low cristobalite (O2Si) by PET-OMAD-S (machine-learned potential) -> energy relative to the P3121 structure 0.02 meV/atom